Crystal & Space group & Theory & Result \\
\hline
AuAsO$_{4}$ & C2/c & r2SCAN & stiffness matrix element C$_{44}$ 15.9 GPa; stiffness matrix element C$_{55}$ 42.4 GPa; stiffness matrix element C$_{66}$ 22.9 GPa; stiffness matrix element C$_{15}$ -20.2 GPa; stiffness matrix element C$_{25}$ 8.1 GPa; stiffness matrix element C$_{35}$ -15.6 GPa \\
ordered Y$_{3}$SbTe$_{1.5}$S$_{0.5}$ & C2/m & r2SCAN+rVV10 & stiffness matrix element C$_{11}$ 145 GPa; stiffness matrix element C$_{12}$ 23.8 GPa; stiffness matrix element C$_{13}$ 29.6 GPa; stiffness matrix element C$_{22}$ 120 GPa; stiffness matrix element C$_{23}$ 63.3 GPa; stiffness matrix element C$_{33}$ 114 GPa \\
TaLi$_{6}$KO$_{6}$ & R$\bar{3}$m & r2SCAN & stiffness matrix element C$_{11}$ 176 GPa; stiffness matrix element C$_{12}$ 75.2 GPa; stiffness matrix element C$_{13}$ 50.7 GPa; stiffness matrix element C$_{33}$ 223 GPa; stiffness matrix element C$_{44}$ 60.0 GPa; stiffness matrix element C$_{14}$ 24.4 GPa \\
Bi$_{3}$B$_{6}$O$_{14}$ & P1 & r2SCAN & stiffness matrix element C$_{24}$ -18.8 GPa; stiffness matrix element C$_{25}$ -7.1 GPa; stiffness matrix element C$_{26}$ -15.8 GPa; stiffness matrix element C$_{34}$ 12.8 GPa; stiffness matrix element C$_{35}$ -10.4 GPa; stiffness matrix element C$_{36}$ -4.7 GPa \\